Computed values

ωB97M-V//ωB97X-D3(BJ) run on gas-phase reaction GeH(OH)₃ + H₂O → Ge(OH)₄ + H₂ (remark: this method missed its lab check on activation energies) finished: ΔH‡(298 K) relative to separated reactants on the singlet surface = 147.6 kJ mol⁻¹